Calculated properties

According to HSE06, a C vacancy near the interface of SiO2 on 4H-SiC(11-20) (on the 4H-SiC side, 5.3 Å from interface 2, site with 4 Si nearest neighbors) (remark: one site in one model; this method missed its lab check) has an optical charge-transition level from charge +1 to 0, relative to the 4H-SiC VBM of 2.29 eV, an E$_{rel}$ (q: +1 → 0, after the vertical transition) of 0.70 eV, an optical charge-transition level from charge 0 to +1, relative to the 4H-SiC VBM of 0.86 eV, an E$_{rel}$ (q: 0 → +1, after the vertical transition) of 0.74 eV and a ΔQ (+1/0) of 2.4 amu^½ Å.